Computed values

compound  symmetry  case  method  remark  result
cubic ZrN  Fm-3m  single Zr vacancy at the cation-centred coherent (111) twin interface  DFT (r2SCAN)  -  relaxation volume Ω_rel in the bulk-like region distant from the fault -3.1 Å³
amorphous In-Zn oxide (In:Zn = 1:5)  -  O atom (neighbours Zn at 1.98 Å (which has 4 O), Zn at 2.03 Å (4 O), In at 2.11 Å (3 O), In at 2.34 Å (5 O); 3.35 Å from the defect) at an O vacancy with one H 2.7 Å away (charge 0; as H on metal; the missing O was bonded to 1 In and 2 Zn; the metals nearest to the vacant site are In at 1.7 Å, Zn at 2.2 Å, Zn at 2.5 Å, Zn at 2.6 Å and Zn at 3.1 Å)  HSE06 on r2SCAN geometries  a learned potential made the glass; this form is never the stable one in HSE06  local s spin magnetization inside the PAW sphere 0.003 electrons; atomic p spin population (PAW sphere) 0.052 electrons
monoclinic HfO2  P2_1/c  nearest-neighbor Sc_Hf–Ta_Hf pair, charge state 0  DFT (r2SCAN)  such values missed their lab check, which had only other elements  Hf 4f XPS binding energy shift from the pristine host (initial-state approximation, one atom 3.3 Å away from the defect center) 0.04 eV; Hf 4f XPS binding energy shift from the pristine host (initial-state approximation, one atom 4.4 Å away from the defect center) -0.10 eV
aqueous cleavage of the Ge-O bond of Ge(OH)3-OSiH3 (a cluster model of SiGe's oxide) by oxalic acid  -  3 additional explicit waters, etchant concentration 1 mol/L, associative mechanism, alternative to the lowest-energy path located  r2SCAN-D4/SMD//B3LYP-D4  this method missed its lab check  Gibbs energy of activation at 25 °C taken as the largest increase from the reactants or any preceding minimum 37.8 kJ/mol
amorphous gallium zinc oxide with an atomic Ga:Zn ratio of 2:1  -  O atom (neighbours Ga at 1.84 Å (which has 4 O), Ga at 1.85 Å (4 O), Ga at 2.00 Å (5 O)), no defects, quench #8, broadening = 1 eV, energy calibrated to expt. ZnO peak  r2SCAN with half a core hole  such values missed their lab check; a learned potential made the glass  E_onset (O K-edge, σ = 0.25 Mb) 532.95 eV; centre of gravity of the oxygen K-edge X-ray absorption spectrum over 528–548 eV 539.36 eV; photon energy of the 1st of 3 absorption maxima at the oxygen K edge 535.2 eV; photon energy of O K-edge absorption peak 2 of 3 538.5 eV; energy of the 3rd of 3 peaks in the O K-edge XAS spectrum 546.8 eV
tetragonal GaAlSb2  P-4m2  W_i, ordered alloy  hybrid DFT (HSE06)  -  shortest W–Ga bond length, q = +2 2.67 angstrom; shortest W–Ga bond length, q = +1 2.65 angstrom
the reaction Al(CH3CH(CH2)CH3)3Br* → Al(CH3CH(CH2)CH3)2Br* + CH3CH(CH2)CH3* on Al-terminated D023-ZrAl3(110)  -  -  harmonic transition-state theory on optB88-vdW//rev-vdW-DF2  the same calculation in rev-vdW-DF2 missed its lab check on barriers; only an estimate, as no saddle converged  log₁₀ of the forward rate constant kf (s⁻¹) at 200 °C 9.5; log₁₀ of the forward rate constant kf (s⁻¹) at 300 °C 10.1; log₁₀ of the forward rate constant kf (s⁻¹) at 400 °C 10.5; common logarithm of the rate constant of the back reaction in s⁻¹ per site, at 300 °C and unit coverages 6.0
hydrolytic Si–N scission mediated by aqueous H3PO4 in a Si(OH)3-NHSi(NH2)3 cluster representing silicon nitride  -  3 additional explicit water molecules, 1 M etchant, associative mechanism  LC-ωPBE-D3(BJ)/SMD//B3LYP-D4  this method missed its lab check  ΔG(separated reactants → reactant complex) at 25 °C -29.1 kJ/mol; ΔG_TS1 relative to the sum of the isolated reactants (Si–O bond making, T = 25 °C) 22.2 kJ/mol; Gibbs free energy of the first intermediate (adduct) relative to the separated reactants at 25 °C 16.2 kJ/mol; second-intermediate free energy referenced to the free reactants (adduct, 25 °C) 29.7 kJ/mol; free energy of the third activated complex (H transfer) relative to the sum of the individual reactant free energies at 25 °C 31.4 kJ/mol; ΔG(separated reactants → adduct IM3) at 25 °C 7.5 kJ/mol
wurtzite AlN  -  Be_Al, spin magnetic moments of 1 and 0 μB in charge states 0 and -1, respectively  DD-r2SCAN  -  (0/-) acceptor level above the valence band 1.58 eV; (0/-) acceptor level below the conduction band 5.07 eV
In-Ga-Zn oxide (amorphous, 3:2:1 metal atomic ratio)  -  O atom (bonded to 3 In at 2.06 to 2.23 Å), defect-free, melt-quenched sample 8  LAK on r2SCAN geometries  such values missed their lab check; a learned potential made the glass  nuclear quadrupole coupling constant C_Q of ¹⁷O 5.44 MHz
O vacancy with added H and F near the interface of SiO2 on Si0.75Ge0.25(001) strained to Si  -  0.3 Å from interface 1 on the Si0.75Ge0.25 side  hybrid DFT (HSE06)  one site in one model; not checked against measurements  passivation reaction energy (negative if exothermic) exchanging atoms with H2 molecules and F2 molecules at a Fermi level at mid-gap of Si0.75Ge0.25 -4.32 eV; passivation reaction energy (negative if exothermic) from HF (Fermi level at mid-gap of Si0.75Ge0.25) -1.41 eV
cubic GaAs  F-43m  manganese replacing gallium at the arsenic core of the Lomer edge dislocation, Burgers vector 1/2⟨110⟩, line along ⟨110⟩, glide plane (001), core structure: 5/7 ring, one defect per 16.0 Å of line  dielectric-dependent r2SCAN hybrid on r2SCAN geometries  the same calculation in r2SCAN missed its lab check in Si; includes the potential of a charged line, which depends on the cell; the crystal between the cell's cores is strongly sheared  dislocation binding energy of the defect with charge -1, positive if attractive 1.12 eV
hexagonal 2H-MoSe2 (P63/mmc) with Se sites 1% occupied by O (3.2×10²⁰ dopants/cm³)  -  non-SOC calculation, bulk layered phase, ordered array of charge-neutral dopants, undoped lattice constants from r2SCAN+rVV10  r2SCAN on r2SCAN+rVV10 geometries  not checked against measurements  conduction band velocity renormalization v/v_undoped at the nominal Fermi level for one electron per dopant (corrected for Brillouin-zone folding) 0.96; spectral weight of the unfolded conduction band at the level corresponding to one electron per dopant 97 %; projection of the conduction band onto O atoms at the Fermi energy for one electron per dopant atom 0.3 %; replaced-atom character of the undoped conduction band at the energy corresponding to a filling of one electron per dopant 0.2 %
gas-phase reaction of (acac)Rh(cod) with SiH2Cl2 to form Rh(SiHCl2)(cod) and enolic acetylacetone  -  Hacac: acetylacetone (enol), acac: acetylacetonate, cod: 1,5-cyclooctadiene  ωB97X-D3(BJ)  -  relative entropy ΔS of the singlet TS in step 2 of 2 at 298 K and 1 bar (separated reactants as zero) -161.4 J/(mol K); ZPE correction to the TS enthalpy relative to the isolated reactants (singlet surface, step 2 of 2) -3.8 kJ/mol
pristine Rh(111)  -  ordered monolayer of the amine C10H6F17N (R-NH2 → RNH2*, R = 1H,1H,2H,2H-perfluorodecyl), 3.22 molecules per square nanometre, with 2 in the computational cell  r2SCAN+rVV10 on rev-vdW-DF2 geometries  not checked against measurements  reaction energy per molecule relative to the uncoated surface and gas-phase molecules (negative = favorable) -2.17 eV; substrate workfunction (WF) before SAM deposition 5.24 eV
N2H4* → NH2NH* + H* on Ir(100)  -  -  rev-vdW-DF2  this method missed its lab check  activation energy from the adsorbed reactant 0.66 eV; transition-state level on the energy profile, with the gas-phase reactant as zero -1.30 eV
interstitial O in a-InGaZnO4 cooled at a rate of 3 K ps⁻¹  -  at a site where it rests at charge 0 as a peroxide ion, with O bonded to In at 2.19 Å, In at 2.22 Å, Zn at 2.26 Å, and O bonded to Ga at 2.10 Å, Zn at 2.11 Å  hybrid DFT (HSE06)  a learned potential made the glass; not checked against measurements, and a related check on crystals missed; the RPA puts such levels lower in energy; one site in one model  (0/2-) transition level below the conduction band 1.20 eV
gas-phase silylation Rh(hfac)(CO)2 + SiH2Cl2 → Rh(SiHCl2)(CO)2 + Hhfac  -  Hhfac: hexafluoroacetylacetone (enol), hfac: hexafluoroacetylacetonate  ωB97X-D3(BJ)  an atom bridges the metal and another atom in the product  ΔSr(T = 298 K, P = 1 bar) 38.3 J/(mol K); ΔZPVE from reactants to products 3.9 kJ/mol
Cu  Fm-3m  randomly placed Pd atoms on Cu sites, 25.0 per 100 lattice sites  DFT (PBEsol)  -  typical spacing from one palladium atom to the closest other palladium atom 2.64 angstrom; typical interatomic distance from palladium to the closest copper atom 2.54 angstrom; typical spacing from one copper atom to the closest other copper atom 2.51 angstrom
the reaction CHOH* → COH* + H* on Hf/N-terminated HfN(100)  -  -  optB88-vdW//rev-vdW-DF2  not checked against measurements  energy change of the surface reaction, each species adsorbed on its own 0.42 eV
exchange reaction MoF5(g) + AlI3(g) → MoF4I(g) + AlFI2(g)  -  -  ωB97X-D3(BJ)  -  d(Mo-F) for the reacting bond of reactant 1 1.81 angstrom; Mo-F Mayer BO (reacting bond, reactant 1) 0.96; Hirshfeld charge of Mo in the first reactant 1.08 e; d(Al–I) of the reacting bond in the second reactant 2.43 angstrom; Al-I Mayer BO (reacting bond, reactant 2) 1.29; Hirshfeld charge on Al in the second reactant 0.35 e
hexagonal GaN  -  nearest-neighbor Mn_Ga–Be_i pair, charge +1, spin 5/2, about Cs symmetry, nucleus: Ga with 4 N at 1.91 to 2.00 Å and 1 Be at 2.61 Å, 3.49 Å from the atom with the most spin, mean of 2 alike  hybrid DFT (HSE06)  the isotropic part lacks core polarization  ⁶⁹Ga isotropic hyperfine coupling 6.10 MHz; anisotropic part (A∥ − a_iso)/2 of the ⁶⁹Ga hyperfine interaction 0.61 MHz
bare rutile SnO2(110)  -  band of the Sn-Cl stretch of Cl bonded to Sn (one mode per cell) at the reacting site after the step HfCl4 → HfCl3* + Cl*, 1.3 nm² cell  DFT (PBEsol)  such values missed their lab check in r2SCAN+rVV10; the product may have lower forms; less sure, as it couples to atoms that were held  wave number (harmonic) 342 1/cm
ZrSSe (S/Zr/Se, bottom to top) atop monolayer ZrSe2, AbC BaC stacking  -  stacking listed bottom to top, anions in uppercase, layers strained to a common in-plane lattice constant  optB86b-vdW  not checked against measurements  VBM relative to the vacuum level above -5.712 eV; CB edge position vs. top vacuum level -5.408 eV
one Rh atom filling a monovacancy 4.6 Å beneath the Mo(100) surface  -  -  BEEF-vdW on rescaled rev-vdW-DF2 geometries  the same calculation in rev-vdW-DF2 missed its lab check on pure metals  Rh_Mo defect formation energy with chemical potentials from solid Rh and solid Mo 0.36 eV
initially bare hexagonal La2O3(0001), after adsorbing 5.8 HBr per nm²  -  1.20 nm² cell  r2SCAN+rVV10  a rebuilt layer, which a real surface needn't reach  vacuum potential energy step change from the unmodified surface, relative to the deep-slab potential 1.60 eV
Ni(CH2CHCH2)2* → Ni(CH2CHCH2)(CH2CHCH)* + H* on Cl-precovered, Si-terminated NiSi2(111) (7.8 Cl/nm²)  -  in-plane cell area 1.15 nm²  harmonic transition-state theory on r2SCAN+rVV10//rev-vdW-DF2  the same calculation in rev-vdW-DF2 missed its lab check on clean surfaces' barriers; the surface itself rearranges; the layer rearranges into a higher form than its reference, and a lower one may exist; may be too fast, as any rise to the separated fragments isn't counted  base-10 logarithm of the reaction probability per incident gas molecule at 300 °C, if not blocked by the layer -18.0
amorphous In-Ga oxide (In:Ga = 1:1)  -  O atom (bonded to 2 In and 1 Ga; 3.17 Å from the defect) at interstitial H (charge -1; as a hydroxyl; nearest metals Ga at 2.3 Å, Ga at 2.5 Å, In at 2.5 Å, In at 3.2 Å and In at 3.2 Å)  HSE06 on r2SCAN geometries  such values missed their lab check; a learned potential made the glass; metals trap two of the electrons, and in HSE06 such forms are almost never as stable as charge +1; includes a lasting rearrangement of the glass  nuclear quadrupole coupling constant C_Q of ¹⁷O 5.72 MHz
gaseous P2  -  name: diphosphorus  binary-encounter-Bethe (BEB) theory on G0W0 levels//ωB97X-D3(BJ)  not checked against measurements  σ_ion (total, electron impact, 100 eV) 6.88 Å²; σ_ion (total, electron impact, 200 eV) 4.94 Å²; σ_ion (total, electron impact, 500 eV) 2.69 Å²; σ_ion (total, electron impact, 1000 eV) 1.58 Å²
antipolar orthorhombic (Pbca) HfO2 with Gd on 12.5% of the cation sites and compensating vacancies on 3.12% of the O sites  -  clamped to the polar phase's (001) plane at +2% biaxial strain, in its own lowest orientation, one quasi-random Hf28Gd4O62 cell  HSE06 on r2SCAN+rVV10 geometries  not checked against measurements; 4f levels left out  calculated band-gap energy (counting any defect levels) 5.5 eV
amorphous In-Ga oxide (In:Ga = 2:1)  -  O atom (of those within 4 Å) whose 1s level changes most at an O vacancy (charge 0)  r2SCAN with a full core hole  such values missed their lab check; a learned potential made the glass; some sites may ionize in a larger cell; some sites aren't minima in HSE06; some sites include a lasting rearrangement of the glass  O K-edge XAS onset shift vs. the same atom without the defect (mean of 29 sites) -0.20 eV; O K-edge absorption onset shift relative to the same atom without the defect, minimum over 29 sites -0.81 eV; defect-induced shift of the O K-edge XAS onset for the same atom (highest of 29 sites) 0.53 eV; O K-edge onset shift std. dev. (1σ, 29 sites) 0.37 eV; site-averaged O K-edge onset shift ΔE_onset for O bonded to 2 In and 1 Ga (4 sites, relative to the same atom in the defect-free cell) -0.43 eV; site-averaged O K-edge onset shift ΔE_onset for O bonded to 2 In and 2 Ga (6 sites, relative to the same atom in the defect-free cell) -0.12 eV
HfZrO4  Pc  C_O, O position, neighbour shell 2 Hf + 2 Zr averaging 2.19 Å, spin moment 1 μB at q = +3, 0 μB at q = +2  HSE06 + one-dimensional multiphonon theory  it has rearranged away from the named sites; other routes probably dominate; such values missed their lab check badly, and real capture can be far faster  σn(T = 300 K) for direct multiphonon capture of an electron at a defect of charge +3 9.7e-20 cm²; σn(T = 150 K) for direct multiphonon capture of an electron at a defect of charge +3 1.8e-20 cm²; σn(T = 450 K) for direct multiphonon capture of an electron at a defect of charge +3 6.6e-19 cm²; electron capture coefficient Cn at room temperature by direct multiphonon capture, initial charge state +3 8.4e-13 cm³/s; activation energy of the electron capture cross-section near 300 K, charge state +3 0.10 eV